With transition-state theory on HSE06-D3(BJ)//r²SCAN+rVV10, we obtain for the reaction O-H* + RuCp2 → O-Ru(C5H5)* + CpH (RuCp2 = bis(cyclopentadienyl)ruthenium) on β-Si3N4(0001) with 6.0 × 10¹⁴ cm⁻² OH and 6.0 × 10¹⁴ cm⁻² NH (1.50 nm² supercell, gas pressure 10 Pa) (remark: r2SCAN+rVV10 missed its lab check on sticking probabilities; the slab has a lower form) an Arrhenius parameter Ea for the rate constant from the adsorbed state at 250 °C of 1.97 eV, a decadic logarithm of the rate coefficient in s⁻¹ for reaction out of the adsorbed state at 250 °C of -6.4, a log10(k_rev/s⁻¹) at 250 °C of 7.9 and a log10 γ (γ = reaction probability per collision) at 250 °C of -19.1.

With transition-state theory on r²SCAN+rVV10, we obtain for the reaction O-H* + Hf(MeCp)2Me2 → O-Hf(MeCp)2Me* + CH4 (Hf(MeCp)2Me2 = dimethylbis(methylcyclopentadienyl)hafnium) at a full inhibitor layer of bis(dimethylamino)dimethylsilane (bound by SiMe2(NMe2)2 + H* → SiC4H12N* + C2H7N; 1.7 per nm²) on amorphous HfO2 with 6.7 OH/nm² (1.19 nm² supercell, gas pressure 10 Pa) (remark: not checked against measurements; crowded by its periodic images; one patch of a glass that a learned potential made; with estimated vibrations) an Arrhenius parameter Ea for the rate constant from the adsorbed state at 250 °C of 1.62 eV, a log10 of the attempt frequency for reaction from the adsorbed state in s⁻¹ at 250 °C of 11.3 and a decadic logarithm of the rate coefficient in s⁻¹ for reaction out of the adsorbed state at 250 °C of -4.3.

With transition-state theory on ωB97M-V//r²SCAN+rVV10, we obtain for the reaction O-H* + Ru(EtCp)2 → O-Ru(EtCp)* + EtCpH (Ru(EtCp)2 = bis(ethylcyclopentadienyl)ruthenium) at a full inhibitor layer of ethanol (bound by EtOH + OH* → C2H5O* + H2O; 5.4 per nm²) on amorphous Al2O3 with 7.2 OH per nm² (1.11 nm² cell, gas at 10 Pa) (remark: not checked against measurements; a higher saddle may lie on the way; from a constrained structure, not a true saddle; one patch of a glass that a learned potential made; the slab has a lower form; with estimated vibrations) an Arrhenius parameter Ea for the rate constant from the adsorbed state at 250 °C of 4.56 eV, a decadic logarithm of the rate coefficient in s⁻¹ for reaction out of the adsorbed state at 250 °C of -32.0 and a log10 γ (γ = reaction probability per collision) at 250 °C of -42.7.

With transition-state theory on optB88-vdW//r²SCAN+rVV10, we obtain for the reaction MoCl5 → MoCl4* + Cl* at a full inhibitor layer of CF3COOH (bound by CF3COOH → C2O2F3* + ½ H2; 5.6 per nm²) on bare TiN(100) surface (1.78 nm² supercell, gas pressure 10 Pa) (remark: not checked against measurements; from a constrained structure, not a true saddle; with estimated vibrations) an Arrhenius parameter Ea for the rate constant from the adsorbed state at 400 °C of 2.76 eV, a decadic logarithm of the rate coefficient in s⁻¹ for reaction out of the adsorbed state at 400 °C of -9.9 and a log10 γ (γ = reaction probability per collision) at 400 °C of -24.3.

With transition-state theory on ωB97M-V//r²SCAN+rVV10, we obtain for the reaction O-H* + SiH(NMe2)3 → O-SiH(NMe2)2* + HNMe2 (SiH(NMe2)3 = tris(dimethylamino)silane) at a full inhibitor layer of (dimethylamino)trimethylsilane (bound by SiMe3(NMe2) + H* → SiC3H9* + C2H7N; 2.8 per nm²) on amorphous SiO2 with 4.1 OH per nm² (1.45 nm² cell, gas at 10 Pa) (remark: not checked against measurements; a higher saddle may lie on the way; an unconfirmed saddle; one patch of a glass that a learned potential made; the slab has a lower form; with estimated vibrations) an Arrhenius parameter Ea for the rate constant from the adsorbed state at 250 °C of 2.04 eV, a decadic logarithm of the rate coefficient in s⁻¹ for reaction out of the adsorbed state at 250 °C of -8.7 and a log10 γ (γ = reaction probability per collision) at 250 °C of -21.2.

Calculations on the reaction MoCl5 → MoCl4* + Cl* at a full inhibitor layer of benzotriazole (bound by benzotriazole → C6H5N3*; 2.0 per nm²), less one molecule per cell, on bare tungsten(110) (1.48 nm² supercell, gas pressure 10 Pa) with transition-state theory on rev-vdW-DF2//r²SCAN+rVV10 (remark: not checked against measurements; with estimated vibrations) yield an Arrhenius parameter Ea for the rate constant from the adsorbed state at 400 °C of 0.27 eV, a decadic logarithm of the rate coefficient in s⁻¹ for reaction out of the adsorbed state at 400 °C of 11.2, a log10(k_rev/s⁻¹) at 400 °C of 11.4 and a lg(rf / s⁻¹) per site, reverse reaction excluded, T = 400 °C of 4.1.

With transition-state theory on optB88-vdW//r²SCAN+rVV10, we obtain for the reaction SiMe2(C2H4CF3)(NMe2) → C7H15F3NSi* + H* (by C-H scission; SiMe2(C2H4CF3)(NMe2) = (dimethylamino)dimethyl(3,3,3-trifluoropropyl)silane) on bare ruthenium(0001) (1.01 nm² supercell, gas pressure 10 Pa) (remark: r2SCAN+rVV10 missed its lab check on sticking probabilities; crowded by its periodic images) an Arrhenius parameter Ea for the rate constant from the adsorbed state at 250 °C of 0.35 eV, a decadic logarithm of the rate coefficient in s⁻¹ for reaction out of the adsorbed state at 250 °C of 9.0, a log10(k_rev/s⁻¹) at 250 °C of 3.7 and a log10 γ (γ = reaction probability per collision) at 250 °C of 0.0.

With transition-state theory on ωB97M-V//r²SCAN+rVV10, we obtain for the reaction [C2H5O]* + Hf(NMe2)4 → NMe2* + [C2H5O]Hf(NMe2)3 (Hf(NMe2)4 = tetrakis(dimethylamido)hafnium) at a full inhibitor layer of ethanol (bound by EtOH + OH* → C2H5O* + H2O; 4.5 per nm²) on hydroxylated m-ZrO2(-111) surface (4.5 bridging OH/nm²) (1.33 nm² supercell, gas pressure 10 Pa) (remark: not checked against measurements; from a constrained structure, not a true saddle; with estimated vibrations) an Arrhenius parameter Ea for the rate constant from the adsorbed state at 250 °C of 1.15 eV, a decadic logarithm of the rate coefficient in s⁻¹ for reaction out of the adsorbed state at 250 °C of -4.0 and a log10 γ (γ = reaction probability per collision) at 250 °C of -17.0.

With transition-state theory on r²SCAN+rVV10, we obtain for the reaction Si-H* + BuSH → Si-SBu* + H2 (BuSH = butanethiol) on (110)-oriented silicon terminated with one hydrogen per topmost surface atom (1.25 nm² supercell, gas pressure 10 Pa) (remark: this method missed its lab check on sticking probabilities; with estimated vibrations) an Arrhenius parameter Ea for the rate constant from the adsorbed state at 250 °C of 1.69 eV, a log10 of the attempt frequency for reaction from the adsorbed state in s⁻¹ at 250 °C of 11.8, a decadic logarithm of the rate coefficient in s⁻¹ for reaction out of the adsorbed state at 250 °C of -4.4, a log10(k_rev/s⁻¹) at 250 °C of -6.8 and a log10 γ (γ = reaction probability per collision) at 250 °C of -18.3.

With transition-state theory on optB88-vdW//r²SCAN+rVV10, we obtain for the reaction C2H3O2* + NH3 → AcOH + NH2* at a full inhibitor layer of acetic acid (bound by AcOH → C2H3O2* + ½ H2; 6.7 per nm²) on bare Cu(111) (1.48 nm² cell, gas at 10 Pa) (remark: r2SCAN+rVV10 missed its lab check on layers' densities and losses; includes a rearrangement of the surface; other bonds change too) an Arrhenius parameter Ea for the rate constant from the adsorbed state at 250 °C of 0.62 eV and a decadic logarithm of the rate coefficient in s⁻¹ for reaction out of the adsorbed state at 250 °C of 6.7.

With transition-state theory on HSE06-D3(BJ)//r²SCAN+rVV10, we obtain for the reaction C2H3O2* + H2 → AcOH + H* at a full inhibitor layer of acetic acid (bound by AcOH + OH* → C2H3O2* + H2O; 5.6 per nm²) on Cu2O(100) with 5.6×10¹⁴ cm⁻² bridging OH (copper native oxide model) (1.43 nm² supercell, gas pressure 10 Pa) (remark: r2SCAN+rVV10 missed its lab check on layers' densities and losses; a lower path may exist; the reference surface relaxed to a lower form) an Arrhenius parameter Ea for the rate constant from the adsorbed state at 250 °C of 0.75 eV, a decadic logarithm of the rate coefficient in s⁻¹ for reaction out of the adsorbed state at 250 °C of 3.1, a log10(k_rev/s⁻¹) at 250 °C of 10.8 and a log10 γ (γ = reaction probability per collision) at 250 °C of -10.4.

With transition-state theory on optB88-vdW//r²SCAN+rVV10, we obtain for the reaction Hthd → thd* + H* (by O-H scission; Hthd = 2,2,6,6-tetramethyl-3,5-heptanedione (enol)) on bare Mo(110) (1.54 nm² cell, gas at 10 Pa) (remark: r2SCAN+rVV10 missed its lab check on sticking probabilities) an Arrhenius parameter Ea for the rate constant from the adsorbed state at 250 °C of 0.45 eV, a decadic logarithm of the rate coefficient in s⁻¹ for reaction out of the adsorbed state at 250 °C of 8.8, a log10(k_rev/s⁻¹) at 250 °C of -4.9 and a log10 γ (γ = reaction probability per collision) at 250 °C of 0.0.